Calculated properties

Q: What does PBEsol on HSE06 geometries give for C on Si's site with added H (charge -1; 3.8 Å into the Si from the interface; nearest its centre are C at 0.6 Å, H at 0.6 Å and Si at 2.1 Å) in a stack of SiO2-on-silicon system with (001) substrate orientation (remark: atoms' shifts narrowly missed their lab check; one small model of the interface)?
A: The defect-induced Si 2p core-level binding-energy shift without final-state effects, for an individual atom 4.3 Å from the defect centre is -0.57 eV.

Q: What does r²SCAN+rVV10//rev-vdW-DF2 give for the reaction Ru(hfac)2(CO)2* → Ru(hfac)2(CO)* + CO* on Ru(0001) precovered with 13.2 Al per nm² (1.59 nm² cell, hfac: hexafluoroacetylacetonate) (remark: the same calculation in rev-vdW-DF2 missed its lab check on clean surfaces' barriers; the surface itself rearranges; the search may have missed a lower arrangement of the layer; it binds differently on the clean surface)?
A: The change in apparent activation energy relative to the clean surface, both measured from the gas phase is 0.89 eV.

Q: What does rev-vdW-DF2 give for CH2CCH(a) → CH2C(a) + CH(a), RuAl(110), Al/Ru termination (remark: not checked against measurements)?
A: The reaction energy for separately adsorbed reactants and products is -0.42 eV.

Q: What does a mean-field microkinetic model on rev-vdW-DF2 (worse than guessing on published processes) give for thermal atomic layer deposition of Ir on Ir(100) from Ir(acac)(CO)2 and O3, with the metal precursor dosed first (doses: 10 Pa for 2 s then 100 Pa for 10 s, with 5 s purges, acac: acetylacetonate) (remark: this model missed its lab check; the model has no sink for the precursor's carbon, so any that stays limits growth; self-limited growth)?
A: The net per-cycle Ir growth at 100 °C is 2.7 atoms/nm², the net per-cycle Ir growth at 200 °C is 2.6 atoms/nm² and the net per-cycle Ir growth at 300 °C is 2.6 atoms/nm².

Q: What does DD-r²SCAN + one-dimensional multiphonon theory with HSE06 coupling give for Mo on Al's site in alpha-Al2O3 (R-3c) (net spin 1 μB at charge +2 and 2 μB at charge +1) (remark: from an extrapolated curve; depends on where the coupling is taken; such values missed their lab check badly, and real capture can be far faster)?
A: The direct multiphonon-emission cross section for valence-band hole capture at 300 K, q = +1 is 1.4e-23 cm².

Q: What does LDA on r²SCAN+rVV10 geometries give for an unsupported 6-cation-layer HfO2 (110) slab cleaved from the tetragonal P42/nmc phase (indices referred to a 3.6 × 3.6 × 5.2 Å cell, 2 O adsorbed as peroxide per 26 Å² surface cell on each side) (remark: not checked against measurements; it may have no barrier to the lower form; only metastable)?
A: The E_surf (mean of both faces, relative to the crystal and free O2 at 0 K) is 1.6 J m-2, the formation energy relative to monoclinic P21/c bulk and gas-phase O2 at 0 K is 534.8 meV per cation and the absolute value of the vacuum-level discontinuity across the film is 0.01 eV.

Q: What does HSE06+rVV10 on r²SCAN+rVV10 geometries give for one Mn atom on free-standing pristine monolayer 1H-WSe2, at 4% biaxial tension (remark: the same calculation in r2SCAN+rVV10 missed its lab check)?
A: The binding energy at the most stable site, relative to the free atom (positive = bound) is 0.72 eV and the ETS − E_free atom for penetration through the sheet is 0.20 eV.

Task: estimate the binary-encounter-Bethe (BEB) theory on G0W0 levels//ωB97X-D3(BJ) result for gaseous SbH(NEtMe)2 (name: bis(ethylmethylamido)hydridoantimony) (remark: not checked against measurements).
Answer: Maxwellian electron-impact ionization rate coefficient at Te = 2 eV 1.1e-15 m³/s, Maxwellian electron-impact ionization rate coefficient at Te = 3 eV 7.4e-15 m³/s, Maxwellian electron-impact ionization rate coefficient at Te = 5 eV 4.3e-14 m³/s and Maxwellian electron-impact ionization rate coefficient at Te = 10 eV 2.1e-13 m³/s

Task: estimate the r2SCAN result for an O atom (bonded to 5 Zn at 2.02 to 2.16 Å) in a-InZnO (In:Zn = 1:5) (sample 5, generated by quenching, no defect introduced) (remark: such values missed their lab check; a learned potential made the glass).
Answer: electric quadrupole coupling constant C_Q of the O-17 nucleus 2.28 MHz and ηQ 0.54

Task: estimate the HSE06-D3(BJ)//r²SCAN+rVV10 with a ωB97M-V cluster correction result for the etch step (*O)2SiF2 + HCl(g) + NH3(g) → (*O)SiClF2 + *OH + NH3(g) (HCl breaking the Si-O back bond, with NH3 as the proton's relay) on OH-terminated α-quartz SiO2(0001) (geminal silanols, 9.7 OH/nm²) (in-plane cell area of 1.44 nm²) (remark: r2SCAN+rVV10 missed its lab check on barriers; a higher saddle may lie on the way; the saddle covers only a later part of the step).
Answer: ΔETS vs. isolated reactants 0.39 eV

Q: What does r2SCAN give for dissolved Au in titanium diboride (P6/mmm, No. 191) (rich limits from the elemental reference phases or the onset of spontaneous vacancy formation, neglecting secondary compound phases) (remark: not checked against measurements; may not be converged with the cell's size; this route is in doubt)?
A: The equilibrium activation energy for diffusion by the interstitial mechanism, relative to its most stable site (Ti-rich limit) is 9.11 eV and the equilibrium activation energy for diffusion by the interstitial mechanism, relative to its most stable site (B-rich limit) is 9.89 eV.

Q: What does transition-state theory on r²SCAN+rVV10 give for the reaction H* + H* → H2(g) (recombinative desorption) at two neighbouring rebonded atoms at a step's foot (Si-H and Ge-H) on otherwise Cl-covered Si(001)-2×1 with rebonded SB steps (4.73 nm² cell) (remark: this method missed its lab check on barriers)?
A: The common logarithm of the reaction rate constant over the barrier (s⁻¹) at T = 400 °C is -0.5, the common logarithm of the reaction rate constant over the barrier (s⁻¹) at T = 600 °C is 2.9, the common logarithm of the reaction rate constant over the barrier (s⁻¹) at T = 800 °C is 5.1 and the common logarithm of the reaction rate constant over the barrier (s⁻¹) at T = 1000 °C is 6.6.

Task: estimate the HSE06 ΔSCF on r²SCAN geometries result for a Pt substitutional on Ti in antiferrodistortive strontium titanate (charge 0, atom: Sr with 12 O at 2.65 to 2.88 Å and 1 Pt at 3.38 Å, 3.4 Å from the defect) (remark: such values missed their lab check, which had only other elements).
Answer: Sr 3d core-level binding energy shift from the defect-free crystal 0.08 eV

Q: What does optB88-vdW//rev-vdW-DF2 give for the reaction Hf(MeCp)(NH3)* → Hf(NH3)* + (MeCp)* on Hf/N-terminated HfN(100) (remark: this method puts whole depositions too far uphill)?
A: The reaction energy for separately adsorbed reactants and products is 0.76 eV.

Task: estimate the LAK with a full core hole on r²SCAN geometries result for an O atom (neighbours Ga at 1.83 Å (which has 4 O), Ga at 1.90 Å (4 O), Ga at 1.93 Å (5 O)) in a-GaZnO (Ga:Zn = 1:1) (sample 7, generated by quenching, no defect introduced, smeared by 1 eV, energy axis anchored to the peak position measured for ZnO) (remark: not checked against measurements; a learned potential made the glass).
Answer: absolute height of the 1st of 3 peaks in the oxygen K-edge absorption spectrum 1.10 Mb, X-ray absorption cross-section σ at the 2nd of 3 O K-edge peaks 1.16 Mb and O K-edge absorption cross section at the 3rd of 3 peaks 0.68 Mb

Task: estimate the r²SCAN+rVV10 result for one Kr atom in TiSi2O6 in non-crystalline form (at one cell's bottleneck, in a ring of 2 Ti, 4 Si and 6 O atoms, centred 2.2 Å from the nearest atom of the undisturbed glass, closest contact Kr to O 2.73 Å, at the transition state) (remark: a learned potential made the glass; bonds of the glass change).
Answer: harmonic wavenumber ν̃ of the highest-frequency guest mode in a rigid glass matrix 190 cm-1 and harmonic vibrational frequency of the guest's 2nd highest mode with the glass atoms frozen 160 cm-1

Q: What does HISS give for a P substitutional on O in zinc oxide (total magnetization (μB): 0 for q = +7, 1 for q = +6) (remark: it has rearranged away from the named sites; the same atoms are lower as another defect; an unsure charge correction; this method missed its lab check)?
A: The charge-state transition level (7+/6+) referenced to the VBM is 1.05 eV and the charge-state transition level (7+/6+) under the CBM is 2.41 eV.

Q: What does r²SCAN+rVV10 give for an SnS-type monolayer of SnSiSSe (Si and Se above, Sn and S below) (uniform polarization reversal at fixed lattice) (remark: not checked against measurements; the gap closes away from the polar form, so it's sensitive to the k-mesh)?
A: The activation barrier for polarization switching is 538.82 meV per 4-atom cell.

Q: What does TASK give for a Si dangling bond (backed by three N) with the Si replaced by As, near the interface of Si3N4 on the polar faces of GaN (1.0 Å into amorphous Si3N4 from interface 2 (N face, (000-1), of GaN)) (remark: one site in one model; one charge is only metastable; the glass itself may hold the carrier; includes a wider rearrangement of the stack; the same calculation in HSE06 missed its lab check)?
A: The thermodynamic charge transition level ε(+1/0) referenced to the GaN valence band maximum is -0.16 eV.

Q: What does HSE06 give for extra F atom at an interstitial site near the amorphous Al2O3/amorphous InGaZnO4 interface (6.3 Å deep in a-InGaZnO4 from interface 2, 2 In bonded in charge state +1, 2 In + 1 Zn bonded in charge state -1) (remark: one site in one model; the defect moves or rebonds away from this site; its depth differs with its charge)?
A: The total spin magnetisation in charge state -1 is 0.00 μ_B, the nearest-neighbor distance of the F atom, to In, charge state -1 is 2.149 Å and the IAO-based partial atomic charge on F at total charge -1 is -0.59 e.

Q: What does DD-RSH-CAM give for a Cd substitutional on Zr in ordered Hf0.5Zr0.5O2 (Cmmm, No. 65) (remark: this charge state isn't settled)?
A: The nearest-neighbour distance dNN of Cd (neighbour: O), charge -2 is 2.22 Å and the Cd displacement from the ideal lattice site, charge state -2 is 0.00 Å.

Q: What does rev-vdW-DF2 give for C2H2 adsorbed on the mixed aluminum/cobalt-terminated (110) face of CoAl already covered with 4.4 CO species per square nanometer (A = 0.91 nm²) (remark: this method missed its lab check on clean surfaces)?
A: The adsorption energy, with more negative values meaning stronger binding is -2.98 eV and the change in E_ads with respect to the pristine surface (positive = less strongly bound) is 0.08 eV.

Q: What does detailed balance with unit sticking on rev-vdW-DF2 give for cyclo[C(CHCH3)CHCHCHCH]* on Rh(100) (remark: this method missed its lab check on binding energies)?
A: The log10 of the thermal desorption rate constant k_des in s⁻¹ at 200 °C is -23.7, the log10 of the thermal desorption rate constant k_des in s⁻¹ at 300 °C is -16.3 and the log10 of the thermal desorption rate constant k_des in s⁻¹ at 400 °C is -11.1.

Task: estimate the DD-PBE0 result for interstitial oxygen in amorphous indium gallium zinc oxide (In:Ga:Zn = 5:1:6) (site that relaxes to a peroxide ion in charge state 0, with one O bonded to two Zn at 1.97 and 1.99 Å and the second O to two In at 2.15 and 2.24 Å, EF = E_CBM, μ referenced to ½O2) (remark: a learned potential made the glass; not checked against measurements, and a related check on crystals missed; a single hole may be bound too weakly; one site in one model; a lower form of another sort isn't counted).
Answer: defect formation energy E^f[X^q] for q = -1 0.66 eV